First-principles data

Mg3Y4Ag [P4/mmm], -1.5% biaxial strain in the (110) plane
functional: DFT-HSE06
density of states within about 0.2 eV of the Fermi level: 0.689 states/eV per atom

cesium aluminum selenide (CsAlSe₂) [C2/c]
functional: SevenNet-l3i5+D3(BJ) (machine-learned potential)
formation energy: -1.18 eV per atom

PbSnSeTe [Amm2]
functional: r²SCAN+rVV10
formation energy: -0.45 eV per atom

ClF₅ [Cmc2₁]
functional: rev-vdW-DF2
calculated band gap: 3.11 eV

SnSe2 [P63/mmc]
functional: rSCAN
remark: doubtful
density of states within about 0.2 eV of the Fermi level: 0.301 states/eV per atom

intermetallic Cu₄LiAl [C2/m]
functional: DFT-HSE06
volume: 12.5 Å³ per atom

Hf6Sb2As [P-62m]
functional: MS-B86bl
density of states within about 0.2 eV of the Fermi level: 0.804 states/eV per atom

intermetallic CoIr₃ [Pm-3m]
functional: OFR2
density of states within about 0.2 eV of the Fermi level: 1.399 states/eV per atom
mean Fermi velocity: 4.069 10⁵ m/s

Ge₃MnSSe₃ [Cm]
functional: DFT-PBEsol
remark: not the ground state
mean distance from the Mn site to its 6 nearest neighbours: 2.660 Å

intermetallic Ta₈V [I4/mmm]
functional: MACE-MPA-0 (machine-learned potential)
lowest optical phonon at the zone centre (negative if imaginary): 69.18 cm⁻¹

lead zirconium oxide (Pb₂Zr₃O₈) [C2/m]
functional: PBEsol0
calculated smallest direct gap: 5.242 eV

aluminum niobium oxide (Al₃NbO₇) [Pnma]
functional: DFT-HSE06
calculated smallest direct gap: 4.206 eV